Hg2TiTe4 in I-4, (100)-oriented surface / r2SCAN+rVV10 (remark: perhaps lowered by a distortion) / E_surf: 0.25 J/m²
SiO2 in C2/m, (001)-oriented surface / r²SCAN / E_surf: 0.03 J/m² [lab value: SiO2 (phase not stated): mean surface energy = 0.2577 J/m² (powder, filler surface in air, sum of dispersion and polar components, gravimetric wetting measurement)]
SrBiO3 in P21/c, (111) surface / r²SCAN (remark: perhaps lowered by a distortion) / E_surf: 0.68 J/m²
MnRh3IrGa3 in Fd-3m, (311)-oriented surface / r²SCAN / E_surf: 2.12 J/m²
Eu3IrC4 in C2/m, (311)-oriented surface / r2SCAN+rVV10 / E_surf: 1.06 J/m²
BaAuSb in P63/mmc, (10-13) surface / r²SCAN / E_surf: 0.66 J/m²
Zn4O(BO3)2 in F4132, (331)-oriented surface / r²SCAN / E_surf: 0.84 J/m²
PrNi2Sb2 in P4/nmm, (100) surface, no spin / r²SCAN / E_surf: 0.86 J/m²
C15 HfW2 in Fd-3m, (111)-oriented surface / r²SCAN / E_surf: 3.46 J/m²
SmPd2Pb in P63/mmc, (10-11)-oriented surface / r²SCAN / E_surf: 1.13 J/m²
Ni20Pt4Ge22BAs in P1, (10-1)-oriented surface, ISPIN = 1 / r²SCAN / E_surf: 1.36 J/m²
PdPtSe2 in P42/m, (001)-oriented surface / r2SCAN+rVV10 / E_surf: 0.99 J/m²